Task: estimate the r2SCAN result for antiperovskite La3InN [Pm-3m].
Answer: average DOS within approximately ±0.2 eV of the Fermi level 0.439 states/eV per atom

Task: estimate the r2SCAN result for MnRu4Pb3 [I4/mmm].
Answer: average DOS within approximately ±0.4 eV of the Fermi level 0.619 states/eV per atom and maximum spin magnetic moment on a single atom 4.071 μB